First-principles data

[DFT (PBEsol)] Sb2SSeTe (P21/m): minimum nearest-neighbour distance = 2.589 Å
[DFT (PBE)] HfSiO4 (I41/amd), (110) surface, 9.4 Å film: ionization energy = 7.9 eV
[r2SCAN+rVV10] CdCl2-type CoCl₂, sheet, 2 layers: electron affinity χ = 5.4 eV
[HSE06 hybrid DFT] WSSe, neutral antisite tungsten on the sulfur sublattice in a sheet, 36-atom cell (remark: doubtful): electron affinity χ = 3.7 eV
[DFT (PBEsol)] Ta2S5 (Pmmn): formation energy per atom = -0.7 eV atom⁻¹
[MACE-MPA-0 (machine-learned potential)] FeSi-type RuSi (P213), (001) surface, 11.8 Å film: γ_surf = 2.0 J m⁻²
[DFT-LDA] TiSnSe₄ (#10), sheet, 2 layers: work function Φ = 6.0 eV
[PW91] ZnInGaTe₄ (#82): electron band mass = 0.09 m0
[PBE+D3(BJ)] Ga₂TeSe (#186), sheet, 1 layer: cleavage energy Ecl = 0.3 J m⁻²
[DFT (PBEsol)] AgGaSeS (#81), gallium-site zinc (next to 4 S), 1 in 8: lattice constant a = 5.769 Å, unit-cell edge length c = 10.81 Å, avg. dopant–NN distance (4 neighbors) = 2.316 Å, change in average atomic volume = -0.205 %
[PBE+D3] SnCO₄ (100) surface (#82), 4.8 Å film: electron affinity χ = 6.0 eV
[PET-OMat-S (machine-learned potential)] Na2Cd3S4 (P-43m), Sr substituting for Na (site 2 of 2), 1 in 8: substitutional energy = -1.5 eV